{"compound": "gaseous InCpCl2", "system": "name: dichloro(cyclopentadienyl)indium", "method": "ωB97M-V//ωB97X-D3(BJ)", "ΔE_relax (cation, neutral geometry → rearranged cation geometry) [eV]": -0.67, "ΔE_relax of the anion (neutral geometry → rearranged minimum) [eV]": -1.48}
{"compound": "gaseous MoMeCl4", "system": "name: tetrachloro(methyl)molybdenum", "method": "ωB97M-V//ωB97X-D3(BJ)", "ΔE_relax (cation, neutral geometry → rearranged cation geometry) [eV]": -1.17, "E(anion, optimized) − E(anion, neutral geometry) [eV]": -0.46}
{"compound": "gaseous MoCl(NMe2)", "system": "name: chloro(dimethylamido)molybdenum", "method": "ωB97M-V//ωB97X-D3(BJ)", "energy change of the cation on relaxation from the neutral geometry [eV]": -0.59}
{"compound": "gaseous InMe2", "system": "name: dimethylindium", "method": "ωB97M-V//ωB97X-D3(BJ)", "energy change of the cation on relaxation from the neutral geometry [eV]": -1.08, "E(anion, optimized) − E(anion, neutral geometry) [eV]": -0.37}
{"compound": "gaseous Mo(CO)3(NH3)", "system": "name: amminetricarbonylmolybdenum", "method": "ωB97M-V//ωB97X-D3(BJ)", "energy change of the cation on relaxation from the neutral geometry [eV]": -0.38, "E(anion, optimized) − E(anion, neutral geometry) [eV]": -0.08}
{"compound": "gaseous RuMe(CO)2", "system": "name: dicarbonyl(methyl)ruthenium", "method": "ωB97M-V//ωB97X-D3(BJ)", "energy change of the cation on relaxation from the neutral geometry [eV]": -1.59, "E(anion, optimized) − E(anion, neutral geometry) [eV]": -0.19}
{"compound": "gaseous [InBr3]2", "system": "name: indium tribromide dimer", "method": "ωB97M-V//ωB97X-D3(BJ)", "ΔE_relax (cation, neutral geometry → rearranged cation geometry) [eV]": -1.09, "E(anion, optimized) − E(anion, neutral geometry) [eV]": -1.41}
{"compound": "gaseous Si2Br6", "system": "name: hexabromodisilane", "method": "ωB97M-V//ωB97X-D3(BJ)", "energy change of the cation on relaxation from the neutral geometry [eV]": -0.61}